Computed values

## Fe2Si (space group P-3m1), +1.6% uniaxial strain along [0001]
SevenNet-l3i5 (machine-learned potential) results
average volume per atom: 10.9 Å^3/atom

## HgRb4P2 (space group No. 166)
PET-OMAD-S (machine-learned potential) results
average volume per atom: 38.8 Å^3/atom

## NbPt2Al5 (space group I4/mmm)
MACE-MPA-0 (machine-learned potential) results
average volume per atom: 15.2 Å^3/atom

## YPd2Al (space group P63/mmc), +1% biaxial strain in the (0001) plane
r²SCAN-L results
average volume per atom: 19.0 Å^3/atom

## Cu2NiTaTi (space group No. 129)
r²SCAN results
average volume per atom: 13.6 Å^3/atom

## TlSbF6 (space group No. 148)
MS2 results
average volume per atom: 15.7 Å^3/atom

## PbNi5Ge (space group No. 123)
HSEsol results
average volume per atom: 12.7 Å^3/atom

## SnAlFe (space group No. 107)
SCAN results
average volume per atom: 15.3 Å^3/atom